First-principles data

According to r²SCAN, a Pt8W(001) slab (I4/mmm, no. 139) (5.8 Å thin film) has an avg. NN distance r_NN of 2.688 Å, a separation of the film's two opposite outermost atomic planes of 3.863 Å and a minimum distance between any two atoms of 2.645 Å.